Computed values

At the r²SCAN level, a Ga atom (neighbours O at 1.86, 1.90 and 1.91 Å; H at 1.67 and 2.05 Å; nearest metal Zn at 3.17 Å; 1.67 Å from the defect) at an O vacancy holding two H (charge 0; as two H on metals; the missing O was bonded to 1 In, 1 Ga and 2 Zn; nearest metals Ga at 1.8 Å, Zn at 2.0 Å, In at 2.2 Å, Zn at 2.3 Å and In at 3.6 Å) in a-InGaZnO4 cooled at a rate of 270 × 10¹² K/s (remark: not checked against measurements; a learned potential made the glass; with the core hole its sign may differ) shows a ΔEB(Ga 1s, initial state) with respect to the pristine-film Ga average of 0.64 eV and a Ga 1s BE shift (initial state only, same atom, defective minus pristine) of 0.47 eV.